1. Mo diffusion along the Σ9 (221)[1-10] symmetric tilt grain boundary in fcc Rh: RPBE (remark: the same calculation in r2SCAN missed its lab check) E$_{m}$ of the substitutional Mo–Rh vacancy pair along [1$\bar{1}$0] 0.97 eV, E$_{m}$ of the substitutional Mo–Rh vacancy pair along [11$\bar{4}$] 0.98 eV, energy barrier for Mo interstitial or interstitialcy migration along [1$\bar{1}$0] 0.86 eV, energy barrier for Mo interstitial or interstitialcy migration along [11$\bar{4}$] 1.13 eV